First-principles data

TiVW in P4/nmm; r2SCAN meta-GGA; average Ti Bader charge: 0.86 e; average V Bader charge: 0.54 e; average W Bader charge: -1.40 e
La2N2S in C2/c; r2SCAN meta-GGA; electron m* at 4° relative to the c axis: 0.43 m_e; electron effective mass m_e* along the b direction: 0.64 m_e; effective mass of electrons at an angle of 4° to the normal of the (100) plane: 0.65 m_e
RbK2Bi in P-6m2; r²SCAN+rVV10; theoretical smallest direct band-gap energy E_g,dir: 0.38 eV; theoretical band gap in the presence of spin-orbit coupling: 0.00 eV
CaFe2Al2B in P4/mmm; r2SCAN meta-GGA; Bader volume averaged over Ca sites: 13.4 Å^3; Bader volume averaged over Fe sites: 17.7 Å^3; Bader volume averaged over Al sites: 15.1 Å^3; Bader volume averaged over B sites: 11.6 Å^3
MnCu3 in P63/mmc; r2SCAN meta-GGA; magnetic moment per atom: 0.00 μB per atom
C9H7Cl2NO in P-1; r²SCAN+rVV10; Bader volume averaged over C sites: 9.6 Å^3; Bader volume averaged over H sites: 4.8 Å^3; Bader volume averaged over O sites: 15.1 Å^3; Bader volume averaged over N sites: 12.7 Å^3; Bader volume averaged over Cl sites: 31.8 Å^3
AgAu7In2Sb2 in C2/m; r2SCAN meta-GGA; R at λ = 450 nm: 70 %; R at λ = 550 nm: 78 %; R at λ = 633 nm: 81 %; R at λ = 650 nm: 81 %
Ti2Pt8Ge in Immm; r2SCAN meta-GGA; absorption cross section per unit volume of a small sphere in water from 400 to 700 nm: 8.3 μm²/μm³; absorption cross section per unit volume of a small sphere in water from 700 to 1350 nm: 2.8 μm²/μm³
MgCdS2 in C2/m; HSE06 hybrid DFT; theoretical smallest direct band-gap energy E_g,dir: 3.06 eV; theoretical band gap in the presence of spin-orbit coupling: 3.06 eV
CuGeSe3 in C2/m; r²SCAN+rVV10; ε_2^inter(0.5 eV): 3.2; ε_2^inter(0.75 eV): 7.1; ε_2^inter(1 eV): 10; ε_2^inter(1.25 eV): 6.5; ε_2^inter(1.5 eV): 6.2; ε_2^inter(2 eV): 7.1
MnHfTiO6 in P42nm; r²SCAN+U; magnetic moment per atom: 0.00 μB per atom
CuIrTeO6 in P-31c; r2SCAN meta-GGA; minimum Te–O interatomic distance: 1.96 Å; minimum Ir–O interatomic distance: 1.99 Å; minimum Cu–O interatomic distance: 2.13 Å
Ni6SiB2 in Immm; r2SCAN meta-GGA; volume: 9.3 Å^3/atom
BCAO (BaCo2(AsO4)2) in P-1; r²SCAN+U; Néel temperature: 4.8 K; MFA critical temperature T_c: 9.4 K; Curie-Weiss temperature θ_CW: -10 K; energy span of the magnon dispersion: 2.1 meV; maximum spin-wave velocity: 0.95 km/s; magnon velocity (minimum): 0.27 km/s [experiment: BaCo2(AsO4)2 (R-3): Curie-Weiss temperature = -90 K (single crystal, along c, Curie-Weiss fit above 150 K); BaCo2(AsO4)2 (phase not stated): Néel temperature = 5.4 K (helimagnetic order, from inflexion point of susceptibility, magnetic susceptibility)]
Ba3B6O11(OH)2 in Pc; r2SCAN meta-GGA; C11: 196 GPa; C12: 52.6 GPa; C13: 52.8 GPa; C22: 135 GPa; C23: 49.4 GPa; C33: 108 GPa
Fe3RhPd2 in Cmmm; r2SCAN meta-GGA; volume: 13.6 Å^3/atom